Calculated properties

compound	space group	case	method	remark	result
monoclinic ordered Sc$_{0.5}$Al$_{0.5}$N	C2/m, No. 12	neutral v$_{Sc}$, +1% biaxial strain in the (11$\bar{2}$0) plane (cubic {110}), 36-atom supercell, referenced to the pure elements	PET-OMat-S (machine-learned potential)	-	formation energy E$_{f}$ 8.26 eV
platinum ditelluride (PtTe$_{2}$)	-	free-standing 2D crystal	DFT (PBE)	-	calculated largest energy gap near the Fermi level 0.768 eV; calculated energy gap between occupied and unoccupied states 0.768 eV
monoclinic SnPb$_{3}$TeSe$_{3}$	Cm, No. 8	Sb$_{Te}$, on 1 of 4 sublattice sites	DFT (PBE)	-	lattice constant a 9.085 Å; cell parameter along the b axis 8.927 Å; c 6.208 Å; mean distance between the dopant and its 6 nearest neighbours 3.131 Å; volume change per atom -0.028 %
Hf6ZrInN8	Fm-3m	-	PET-OMAD-S (machine-learned potential)	-	Hill shear modulus 141.2 GPa; Hill Young's modulus E$_{H}$ 358.0 GPa; max. Γ phonon freq. (computed cell) 565.5 cm⁻¹; excess enthalpy over a mechanical mixture of Pm$\bar{3}$m Hf$_{3}$ZrN$_{4}$ and Pm$\bar{3}$m Hf$_{3}$InN$_{4}$ 14.83 meV per atom; polycrystalline Poisson's ratio ν (Hill average) 0.268; longitudinal acoustic velocity (polycrystalline average) 5.980 km/s
trigonal Na$_{2}$AgCu$_{3}$Cl$_{6}$	P31m, No. 157	-	PBE+D4	doubtful: it includes the strain energy of another functional's geometry	ΔH$_{f}$ -0.83 eV atom⁻¹
tetragonal WTeMo$_{2}$O$_{12}$	I4mm, No. 107	-	SevenNet-l3i5 (machine-learned potential)	-	volume per atom 14.3 Å^3/atom
orthorhombic hafnium germanate (HfGeO$_{4}$)	Cmmm, No. 65	In$_{Ge}$, on 1 of 4 sublattice sites	PET-MAD-S 1.6 (machine-learned potential)	-	substitution energy 1.48 eV
YNbO4	P21	(100) surface, 15.6 Å film	DFT (PBE)	-	VBM depth below vacuum 6.78 eV
Hf2Pd	I4/mmm	Zr substituting for Hf, 5.56% Zr	DFT (r2SCAN)	doubtful	near-Fermi-level density of states (DOS, window half-width ≈ 0.4 eV) 0.624 states/eV per atom
hexagonal Sr$_{2}$H$_{3}$NO$_{6}$	P$\bar{6}$2m, No. 189	-	DFT (PBEsol)	-	ΔH$_{f}$ -1.68 eV atom⁻¹
Ag₃Al₃TaTi	Pmm2	neutral Al-on-Ti antisite, 32-atom cell	DFT (PBEsol)	-	near-Fermi-level density of states (DOS, window half-width ≈ 0.4 eV) 0.639 states/eV per atom
C15 TaV2	Fd-3m	Ti substituting for Ta, 1 in 8	DFT (PBE)	doubtful	near-Fermi-level density of states (DOS, window half-width ≈ 0.4 eV) 1.112 states/eV per atom